According to transition-state theory on r2SCAN+rVV10, the reaction Si-CH3 + H2S → Si-SH + CH4 of one molecule with one Si-CH3 bond in hydrogenated amorphous silicon carbonitride (SiCN:H) with 39% H (modelled as Si36N22C28H54) (at one 1.88 Å bond picked for a low transition state, with the attacked Si bonded to 1 N and 3 C, and the leaving C to 3 H and 1 Si at angles of 106°, 112° and 116° to the bond) (remark: not checked against measurements; the glass is a bond-switching model; no tunnelling or back reaction) has a log10 of the pre-exponential factor in s⁻¹ at 900 °C, including the zero-point contribution of 11.9.
At the transition-state theory on r2SCAN+rVV10 level, the reaction Si-CH3 + HF → Si-F + CH4 of one molecule with one Si-CH3 bond in low-k organosilicate glass (SiCOH) with a 2:3 CH3:Si ratio (Si27C18O45H54 supercell) (single site chosen for a low-energy transition state: bond length 1.83 Å, Si under attack with 3 O and 1 C neighbors, departing C with 3 H and 1 Si neighbors and angles to the bond of 109°, 110° and 113°) (remark: not checked against measurements; the glass is a bond-switching model; no tunnelling or back reaction) shows a log10 of the pre-exponential factor in s⁻¹ at 25 °C, including the zero-point contribution of 13.8, an intrinsic rate constant at 400 °C with the molecule in place at the bond (log10 of the value in s⁻¹) of -0.2, a common logarithm of the rate per bond in s⁻¹ at sorption equilibrium with 1 bar of gas at 400 °C of -4.2, a log10 of the pre-exponential factor in s⁻¹ at 400 °C, including the zero-point contribution of 12.9, an intrinsic rate constant at 900 °C with the molecule in place at the bond (log10 of the value in s⁻¹) of 5.0 and a common logarithm of the rate per bond in s⁻¹ at sorption equilibrium with 1 bar of gas at 900 °C of 0.0.